Calculations on Y2Ir2Zn3 (C2/m) with r²SCAN yield an ε′(633 nm) of -5.5 and an Im(ε) at 633 nm of 15.

With r2SCAN+rVV10, we obtain for C15H17F2NO2 (P21) a m_e* of 12.00 m0.

Calculations on InCrTaO6 (P42nm) with HSE06 yield a calculated minimum vertical gap between the valence and conduction bands of 1.82 eV and a calculated E_g^SOC of 1.82 eV.

Calculations on Tl2SrMnCl6 (R-3) with HSE06 yield a calculated minimum vertical gap between the valence and conduction bands of 5.09 eV and a calculated E_g^SOC of 4.73 eV.

Calculations on PdCuZn2 (P4/mmm) with r²SCAN yield a calculated band gap of 0.0 eV.

With r²SCAN, we obtain for La2MgIr4Sb3 (P-4m2) a colour parameter L* of 73, a color coordinate a* of 0.00, a CIELAB b* of 1 and a C* of 1.

With r²SCAN, we obtain for Ho2Al (Pnma) a colour parameter L* of 78, a color coordinate a* of -2, a CIELAB b* of 4 and a C* of 5.

With r²SCAN, we obtain for Ta2NiB3 (Fmmm) a calculated E_g^SOC of 0.00 eV.